DFT results

orthorhombic MgCoCuZn2As3 in Pmm2
functional: r2SCAN+rVV10
remark: the magnetic order is undecided
total magnetic moment per atom: 0.09 μ_B/atom

monoclinic Na3TbHfO5 in P2/c
functional: r²SCAN
mass density: 6.24 g/cc
energy relative to the most stable decomposition products: 18 meV/atom

monoclinic CuFe2GeC2O4F12 in C2/c
functional: r2SCAN+rVV10
bulk modulus: 58 GPa

tetragonal LuV2Zn4 in I4/mmm
functional: r²SCAN
total magnetic moment per atom: 0.00 μ_B/atom